Calculated properties

[PBEsol+D3(BJ)] CNH6F (space group R3m): computed smallest direct gap = 6.774 eV
[SCAN] BiSbTe3 (space group R3m), 2D sheet, 1 layer: computed smallest direct gap = 1.009 eV
[GGA-PBEsol] B2AsSb (space group R3m): computed smallest direct gap = 1.382 eV
[HSE06@PBE] B1 lead sulphide (001), 9.0 Å film: computed smallest direct gap = 1.464 eV [experiment: bulk PbS (rocksalt, Fm-3m): smallest direct gap 0.41 eV (300 K, direct)]